Calculated properties

compound; space group; case; functional; remark; ΔEf [eV]
vanadium dioxide; Pnma; neutral F in an interstitial position (F_i), 24-atom supercell, V-rich conditions; PBEsol; -; -2.6
PbCdSSe; R3m; neutral Pb vacancy (V_Pb), 28-atom cell, μi = μi(pure element); PBEsol; doubtful: it includes the strain energy of another functional's geometry; 2.6